Ti4MoCo3(110) surface (P4/mmm), d_slab = 6.4 Å by HSE12 (remark: doubtful: it includes the strain energy of another functional's geometry) → γ_surf 2.24 J/m^2
Ta24MoW11 (Cm) by HSE03 → near-Fermi-level density of states (DOS, window half-width ≈ 0.4 eV) 0.846 states/eV per atom
HfZr3O8 (I-42m) by DFT-PBEsol → absorption edge at α = 10 μm⁻¹ 4.508 eV, reflectance at 589 nm 17.59 %, refractive index n (λ = 589 nm) 2.445, 589 nm extinction coefficient 0.000, refractive index n (λ = 193 nm) 2.644, 193 nm extinction coefficient 1.034
Sb4Te2S (R-3m), neutral Sb on the S site, supercell size: 28 atoms, reference: pure elements by r2SCAN+D3(BJ) → defect formation enthalpy ΔHf 1.14 eV
Mg3Sc4Cu(110) surface (P4/mmm), d_slab = 9.2 Å by DFT (r2SCAN) (remark: doubtful) → near-Fermi-level density of states (DOS, window half-width ≈ 0.2 eV) 1.185 states/eV per atom
RbAuS2 (P4/mbm) by DFT-PBEsol (remark: without LO-TO splitting) → highest phonon wavenumber at q = 0 (without LO–TO splitting) 329 1/cm
Fe15Si (Pm-3m), neutral Si on the Fe site (site 1 of 4), 32 atoms per supercell by PBEsol+DMFT → largest lasting magnetic moment of any d shell in the paramagnetic regime 2.192 μ_B, maximum instantaneous local moment of a d shell 2.533 μ_B
Sc2ZnAl3(10-10) surface (P6_3/mmc), d_slab = 13.8 Å by DFT-PBEsol → vacuum work function 3.71 eV